Calculated properties

Crystal, Space group, Theory, Remark, Lowest optical phonon at the zone centre (negative if imaginary) [cm⁻¹]
BaO4, C2/c, PBEsol, -, 30.80
hexagonal YRhZn, "P6̄2m, hexagonal", MACE-MPA-0 (machine-learned potential), -, 77.13
hexagonal KSrBi, "P6₃/mmc, hexagonal", PBEsol, -, 53.23
orthorhombic Au₂ZnAl₂, "Pmmn, orthorhombic", PET-MAD-S 1.6 (machine-learned potential), -, 27.56
FePtPdNi, R3m, PBEsol, -, 65.83
monoclinic MgRuO₄, "P2₁/c, monoclinic", PBEsol, -, 135.2
trigonal WMoC, "P3̄m1, trigonal", PBEsol, -, 78.73
Ta2Co3Sn, P63/mmc, PET-OMat-S (machine-learned potential), -, 35.53
TiPd2Au4, C2/m, EAM (force field), -, 64.61
cubic ZrRuCoGa, "F4̄3m, cubic", PBEsol, -, 193.4
tetragonal Ti₂NbCo, "P4/mmm, tetragonal", PBEsol, -, 140.5
rhombohedral Ag₂CuAl₂, "R3̄m, rhombohedral", EAM (force field), -, 49.79
CoNiB, Fdd2, PET-OMat-S (machine-learned potential), -, 92.22
hexagonal La₃IrPd₂Sn₃, "P6̄2m, hexagonal", PBEsol, -, 78.83
monoclinic CoNiCu₄, "Cm, monoclinic", EAM (force field), -, 106.3
Sc3ZnN, R-3c, PBEsol, -, 40.58
monoclinic In₂GaSb₃, "C2/m, monoclinic", r2SCAN, doubtful: it relaxed to a cell whose proportions differ from the given one's by over 8%, 15.26
monoclinic Ag₂SiTe₃, "Cc, monoclinic", PBEsol, -, 21.38
RhNi4, I4/m, PBEsol, -, 187.2
monoclinic YWN₃, "C2/m, monoclinic", PBEsol, -, 86.96
tetragonal YHf₂Rh₃, "P4/mmm, tetragonal", PBEsol, -, 54.07
monoclinic Bi₂Sb₄S₃Te₆, "Cm, monoclinic", PET-OMat-S+D3(BJ) (machine-learned potential), -, -26.18
tetragonal FeCoPt₂, "I4/mmm, tetragonal", PBEsol, -, 99.55
tetragonal Sr₂BiF₂, "I4/mmm, tetragonal", PBEsol, -, 71.48
trigonal Li₂TeCl₆, "P3̄1m, trigonal", SevenNet-0+D3(BJ) (machine-learned potential), -, 70.54
trigonal Ti₂V₄W₃, "P3̄m1, trigonal", PBEsol, -, 89.50
rhombohedral CaHgI₂, "R3̄m, rhombohedral", PBEsol, doubtful: it relaxed to a cell whose proportions differ from the given one's by over 8%, 18.51
tetragonal YAuBi₂, "P4/nmm, tetragonal", PET-OMat-S (machine-learned potential), -, 31.63
tetragonal ZrCo₄P₂, "P4₂/mnm, tetragonal", r2SCAN, doubtful, 122.8
monoclinic Au₂CuSn₄, "C2/m, monoclinic", PBEsol, -, 37.84
orthorhombic Sc₇Co₂S₂, "Imm2, orthorhombic", PBEsol, -, 87.84
trigonal YGaGe, "P3m1, trigonal", SevenNet-l3i5 (machine-learned potential), -, 135.6